Simulation summary

compound, space group, system, theory, thermal expansion anisotropy (α_max − α_min along the cell axes) from 300 K to 900 K in MD with a universal potential [10⁻⁶/K]
Ba2Pd5Au12, R-3m, temperature: 900, PET-MAD, 3.6